formula; symmetry; system; theory; result; measured
MgNb2O2F8; C2/m; -; rVV10; ΔEf -3.2 eV atom⁻¹; -
Co3Ni2Pt; P4/mmm; in the unit cell of PtNi2Al3; BEEF-vdW; lowest optical-branch frequency at the BZ center (negative for an imaginary mode) 78.78 cm-1; -
GaInNb4C2; P-6m2; -; BEEF-vdW; density of states N(E) averaged over approximately EF ± 0.2 eV 0.463 states/eV per atom; -
Sn5GeAs6; Cm; -; rVV10; ΔEf 0.0 eV atom⁻¹; -
GeO2; I-42d; -; r2SCAN; "length of lattice vector c 7.521 Å; ρ 3.617 g/cc; avg. NN distance rNN 1.745 Å; mean Ge–neighbor distance (4 nearest neighbors) 1.745 Å"; GeO2 (amorphous): density 3.655 g/cm³ (initial bulk density of shock-wave sample)
Nb2PdS6; C2/m; -; vdW-DF3-opt2; ΔEf -1.0 eV atom⁻¹; -
NbTaLa2Se8; C2; in the unit cell of Lu2TaNbSe8; HSE06; theoretical smallest valence-to-conduction band gap at the same k-point 0.526 eV; -
Cd3MgSeTeS2; Amm2; -; BEEF-vdW; atomic volume 29 Å^3/atom; -